At the r²SCAN level, a neutral Ru-on-Al antisite defect (RuAl) (14-fold site) in tetragonal RuRh2Al3 [P4/mmm, No. 123] (supercell size: 24 atoms) shows an avg. 1NN radial relaxation around the defect (+ outward, − inward) of 0.011 angstrom and a largest displacement of a host atom of 0.077 angstrom.
At the r²SCAN level, a neutral Cu vacancy in Sc2IrCu [P4/mmm] (32-atom cell) shows an avg. 1NN radial relaxation around the defect (+ outward, − inward) of -0.049 angstrom and a largest displacement of a host atom of 0.061 angstrom.